DFT results

Q: What does hybrid DFT (HSE06) give for substitutional lead on the copper site (Pb_Cu) in stannite-type Cu2CoSnSe4 (1 in 8)?
A: The computed largest gap near E_F is 0.255 eV and the computed HOMO-LUMO gap is 0.000 eV.